Computed values

formula  space group  functional  result
Sr₂Ca₂In₂N  I4₁/amd  r2SCAN  ω_p (E ∥ a) 2.6 eV; plasma energy along the c axis 1.6 eV
Ti15Si9C  P63mc  PBEsol  ω_p (E ∥ a) 1.8 eV; plasma energy along the c axis 2.7 eV
La₃Mg₃In₈  Immm  r2SCAN  intraband plasma frequency Ω_p 3.0 eV; ⟨v_F²⟩^(1/2) 0.51 ×10⁶ m/s; electronic density of states N(E_F) for both spin directions 0.34 per eV per atom; electron–phonon coupling constant λ 0.34; electron-phonon coupling parameter for transport 0.35; phonon energy at which the cumulative transport electron-phonon coupling reaches half its total 9.7 meV
BaSr2Al2Sn2  Immm  r2SCAN  intraband plasma frequency Ω_p 2.2 eV; ⟨v_F²⟩^(1/2) 0.45 ×10⁶ m/s; logarithmic moment ω_ln of the Eliashberg function 14 meV; λ-weighted rms phonon frequency √⟨ω²⟩ 17 meV; λ⟨ω²⟩ 92 meV²; phonon energy at which the cumulative electron-phonon coupling λ(ω) reaches half its total 14 meV
ScPdGa  Pnma  r2SCAN  intraband plasma frequency Ω_p 4.7 eV; ⟨v_F²⟩^(1/2) 0.56 ×10⁶ m/s; electronic density of states N(E_F) for both spin directions 0.45 per eV per atom; electron–phonon coupling constant λ 0.63; electron-phonon coupling parameter for transport 0.75; phonon energy at which the cumulative transport electron-phonon coupling reaches half its total 6.6 meV
Ta₂GaC MAX phase  -  PBEsol with spin–orbit coupling  ω_p (E ∥ a) 5.5 eV; plasma energy along the c axis 2.7 eV
ZrZnGaAl  Pmmm  r2SCAN  intraband plasma frequency Ω_p 5.7 eV; ⟨v_F²⟩^(1/2) 0.98 ×10⁶ m/s; electronic density of states N(E_F) for both spin directions 0.22 per eV per atom; electron–phonon coupling constant λ 0.19; electron-phonon coupling parameter for transport 0.22; phonon energy at which the cumulative transport electron-phonon coupling reaches half its total 21 meV
CrB-type YSi  Cmcm  r2SCAN  intraband plasma frequency Ω_p 3.8 eV; ⟨v_F²⟩^(1/2) 0.50 ×10⁶ m/s; logarithmic moment ω_ln of the Eliashberg function 23 meV; λ-weighted rms phonon frequency √⟨ω²⟩ 26 meV; λ⟨ω²⟩ 180 meV²; phonon energy at which the cumulative electron-phonon coupling λ(ω) reaches half its total 20 meV
Rh₂Ge  Pnma  r2SCAN  intraband plasma frequency Ω_p 3.0 eV; ⟨v_F²⟩^(1/2) 0.24 ×10⁶ m/s; logarithmic moment ω_ln of the Eliashberg function 16 meV; λ-weighted rms phonon frequency √⟨ω²⟩ 18 meV; λ⟨ω²⟩ 150 meV²; phonon energy at which the cumulative electron-phonon coupling λ(ω) reaches half its total 16 meV
SrLaAg₂Ge₂  P3̄m1  r2SCAN  intraband plasma frequency Ω_p 2.9 eV; ⟨v_F²⟩^(1/2) 0.42 ×10⁶ m/s; electronic density of states N(E_F) for both spin directions 0.46 per eV per atom; electron–phonon coupling constant λ 0.38; electron-phonon coupling parameter for transport 0.40; phonon energy at which the cumulative transport electron-phonon coupling reaches half its total 11 meV
B2 ZrZn  -  r2SCAN  intraband plasma frequency Ω_p 1.9 eV; ⟨v_F²⟩^(1/2) 0.42 ×10⁶ m/s; electronic density of states N(E_F) for both spin directions 0.14 per eV per atom; electron–phonon coupling constant λ 0.08; electron-phonon coupling parameter for transport 0.09; phonon energy at which the cumulative transport electron-phonon coupling reaches half its total 13 meV
CrP₂  C2/m  r2SCAN  intraband plasma frequency Ω_p 2.2 eV; ⟨v_F²⟩^(1/2) 0.34 ×10⁶ m/s; electronic density of states N(E_F) for both spin directions 0.20 per eV per atom; electron–phonon coupling constant λ 0.21; electron-phonon coupling parameter for transport 0.22; phonon energy at which the cumulative transport electron-phonon coupling reaches half its total 32 meV